Crystal  Space group  System  Functional  Remark  Specific surface energy [J/m²]
WMo  Amm2  (010)-oriented surface, 8.9 Å film  EAM (force field)  -  2.38
La₃Cu₂Zn  P4/mmm  (110)-oriented surface, 7.7 Å film  rev-vdW-DF2  doubtful: it includes the strain energy of another functional's geometry  0.95